Simulation summary

r²SCAN+rVV10 shifted to the HSE06 gap gives rhombohedral CsIrTe2 (R3m) a theoretical energy difference ΔE (absorption onset minus band gap) of 0.18 eV, an E_onset (direct absorption, α = 10/μm) of 2.06 eV, a 589 nm absorption coefficient due to k-conserving transitions of 16 per μm and an ideal PCE at 0.5 μm absorber thickness (direct transitions only) of 23.3 %.